First-principles data

r²SCAN with HSE06 band edges gives lithium in an interstitial position in monoclinic ZrO₂ (P2₁/c) (Δμ_i = 0 for all elements, relative to the elemental phases) (remark: a lower state may be missing; not checked against measurements) a defect formation enthalpy with the Fermi energy at midgap of -1.26 eV and a favored charge state for the Fermi level at the gap center of 1 e.
r²SCAN+rVV10 gives one Au atom on free-standing graphene with a 555-777 divacancy (remark: this method missed its lab check) a binding energy at the global-minimum site with respect to the free atom, positive if bound of 1.38 eV, an energy at the penetration transition state, referenced to the free atom of 3.36 eV, a lowest-energy-site energy with respect to bulk gold of 2.43 eV, a transition-state energy for passing through the sheet, relative to bulk Au of 7.17 eV, an energy of the lowest-energy site referenced to the adatom on the pristine sheet of -0.88 eV and an energy change from an adatom on the pristine sheet to the transition state for crossing the sheet of 3.86 eV.
r²SCAN+rVV10 predicts that a surface O atom (bonded to 2 Zn, and to Si of the adsorbate; 1.1 Å below the adsorbate-free surface's top heavy atom) beside intact adsorbed SiHCl3 on amorphous InGaZnO4 with 6.9 OH per nm² (coverage 0.86 per nm²) (remark: one small patch, and a learned potential made the glass; the surface is metastable, as it has a lower form; at best metastable, as a reacted form is lower; a bond of the surface opens) has a d_min(O–Zn) of 1.92 Å, a maximum bond distance r_max(O–Zn) of 1.96 Å and a bond length between surface O and adsorbate Si of 1.62 Å.
DFT (PBEsol) gives the band of the O-C stretch of CH3 bonded to O (the lower in wavenumber of 2 such; 2 modes per cell) at the reacting site after the step O-H* + Hf(OMe)4 → O-Hf(OMe)3* + MeOH on hydroxylated α-Al₂O₃(0001) with a bridging OH density of 15.3 nm⁻² (1.4 nm² surface cell) (remark: not checked against measurements; the product may have lower forms; rough, from few k-points) an absolute IR intensity A per cell (E ∥ surface, both directions summed) of 290 km/mol.
ωB97M-V/SMD//B3LYP-D4 predicts that Si-Si bond cleavage in Si(SiH₃)F₂-SiH₃ (a cluster model of silicon) by NH₃ in aqueous solution (microsolvated by 3 extra waters, 1 mol/L etchant, associative route) (remark: this method missed its lab check) has an E_el(product complex) − E_el(separated reactants) of -173.2 kJ mol⁻¹.
r²SCAN-D4//ωB97X-D3(BJ) predicts that gaseous IrClBr2 (name: dibromochloroiridium) (remark: not checked against measurements) has a vertical IP of 9.02 eV and an EA (vertical) of 2.91 eV.
PBEsol ΔSCF on r²SCAN+rVV10 geometries predicts that a surface Co atom (bonded to 7 Si, and to B of the adsorbate; 0.4 Å below the adsorbate-free surface's top heavy atom) beside reacted BF3 (split into BF2 (on Co) and F (on Si)) on adsorbate-free CoSi₂(111) cut to expose an intact Si-Co-Si sandwich layer (coverage = 0.91/nm2) (remark: its lab check passed, but had no case like this; its calibration, in a metal, may not carry over; other products may be lower) has a BE(Co 2p3/2) relative to the Fermi edge with single-line experimental calibration of 778.63 eV.
DFT (r2SCAN) gives an O vacancy with added 2 F near the interface of amorphous SiO2 on amorphous InGaZnO4 (model 2) (1.2 Å into the amorphous InGaZnO4 from interface 1) (remark: one site in one model; the defect moves or rebonds away from this site; a nearby site is lower; a lower structure may be missing; not checked against measurements) an E_b (positive = bound) vs. 2 isolated interstitial F atoms 7.0 Å into a-InGaZnO₄, E_F at the VBM of a-InGaZnO₄ of 1.67 eV, a binding energy (positive if bound) relative to 2 separate atoms of interstitial F 7.0 Å into the amorphous InGaZnO₄, Fermi level at mid-gap of amorphous InGaZnO₄ of 2.76 eV and a BE (positive if bound) vs. 2 separate interstitial F 7.0 Å into a-InGaZnO₄, E_F set at the a-InGaZnO₄ CBM of 2.76 eV.
ωB97M-V//r²SCAN+rVV10 predicts that adsorbed NF₃ on the hydroxylated (-111) surface of monoclinic HfO₂, with 2.3 terminal and 2.3 bridging OH groups per nm² (coverage 0.76 per nm², reacted: split into NF (on O) and 2 × F (on Hf), 2 F-N bonds opened) (remark: not checked against measurements; other products may be lower) has a reactive adsorption energy from the gas (negative if exothermic) of -4.28 eV.
hybrid DFT (HSE06) gives Co_W point defect in suspended monolayer 2H-WS₂ (remark: a hybrid suits the metal reservoir poorly; a lower bound, as the guest's own compounds aren't counted; not checked against measurements) a neutral defect formation energy under W-rich conditions, with μ_Co referenced to hcp Co of 4.09 eV and a neutral defect formation energy under S-rich conditions, with μ_Co referenced to hcp Co of 1.34 eV.
TASK predicts that oxygen vacancy near the HfO₂/Si(001) interface (interface 2 between the lower (001) face of Si and amorphous HfO₂, 2.6 Å into the HfO₂, 3 Hf nearest neighbours) (remark: one site in one model; shallow levels aren't counted; a lower structure may be missing) has a q for all E_F within the Si band gap of 2 e.
transition-state theory on r²SCAN+rVV10 predicts that the reaction Mo(CO)6 → Mo(CO)5* + CO* at a full inhibitor layer of methanesulfonic acid (bound by MeSO3H → CH3SO3* + ½ H2; 5.9 per nm²) on clean Mo(110) (1.54 nm² supercell, gas pressure 10 Pa) (remark: not checked against measurements; from a constrained structure, not a true saddle; the inhibitors move aside, over an unknown barrier; with estimated vibrations) has a base-10 logarithm of the Arrhenius A factor for reaction from the adsorbed precursor state in s⁻¹ at 250 °C of 9.0 and a log k (base 10, k in s⁻¹) for the surface reaction from the adsorbed state at 250 °C of -50.1.